DFT results

Q: What does rVV10 give for monoclinic In<sub>4</sub>SSe (C2/m)?
A: The lowest zone-center optical phonon frequency (negative if imaginary) is 36.38 1/cm.

Task: estimate the DFT-LDA result for trigonal Al<sub>3</sub>InSb<sub>3</sub>As (P3m1).
Answer: bulk elastic modulus 56 GPa

Q: What does r2SCAN+rVV10 give for cubic VAu<sub>3</sub>Se<sub>4</sub> (P-43m)?
A: The cell volume per atom is 26.4 Å³/atom.

Task: estimate the HSE06 hybrid DFT result for LiFe2Si (Fm-3m) (remark: doubtful; without LO-TO splitting).
Answer: highest phonon wavenumber at q = 0 (without LO–TO splitting) 440 1/cm

Task: estimate the HSE06 hybrid DFT result for monoclinic NiV<sub>4</sub> (C2/m) (-3% (001) biaxial strain).
Answer: cell volume per atom 12.2 Å³/atom

Q: What does r2SCAN meta-GGA give for orthorhombic Cu<sub>2</sub>Si (Immm)?
A: The transverse wave speed c<sub>T</sub> in a polycrystalline solid is 2.575 km s⁻¹ and the Debye temperature Θ<sub>D</sub> from the average sound velocity is 377.0 K.

Task: estimate the DFT (PBEsol) result for tetragonal Ni<sub>4</sub>RhCoLu<sub>6</sub> (I4/mmm).
Answer: cell volume per atom 17.2 Å³/atom

Task: estimate the HSE06 hybrid DFT result for FeCo4Mn (P3m1).
Answer: calculated band gap 0.00 eV

Q: What does HSE06 hybrid DFT give for tetragonal In<sub>4</sub>AgNi (P4/mmm)?
A: The cell volume per atom is 21.7 Å³/atom.

Task: estimate the DFT (PBEsol) result for orthorhombic Co<sub>2</sub>Rh<sub>2</sub>SrBaAs<sub>4</sub> (C222).
Answer: bulk elastic modulus 85 GPa

Q: What does rev-vdW-DF2 give for tetragonal B<sub>4</sub>P<sub>2</sub>NSb (P-4m2)?
A: The cell volume per atom is 11.7 Å³/atom.

Task: estimate the r2SCAN+SOC result for trigonal Ti<sub>4</sub>Ta<sub>2</sub>C<sub>3</sub> (P3m1).
Answer: formation enthalpy -0.73 eV atom⁻¹